Simulation summary

When C on N's site in InAl7N8 in Cm (an ordered alloy, on the 2a site with 4 Al neighbours at a mean 1.92 Å, with the pure elements as reservoirs) is calculated with rev-vdW-DF2 with HSE06 band edges (remark: not checked against measurements), the formation energy with the Fermi level at midgap is 4.02 eV and the q minimizing the formation energy E_f(q) at E_F = E_g/2 above the VBM is -1 e. When an isolated pair of neutral Mo and Bi atoms (lowest electronic state found, head-on collision, by centre-of-mass energy) is calculated with scalar-relativistic LDA (remark: not checked against measurements; lacks spin-orbit coupling, which matters here), the distance of closest approach at 1 eV is 2.004 angstrom, the distance of closest approach at 3 eV is 1.931 angstrom, the distance of closest approach at 10 eV is 1.777 angstrom, the distance of closest approach at 30 eV is 1.559 angstrom and the distance of closest approach at 100 eV is 1.264 angstrom.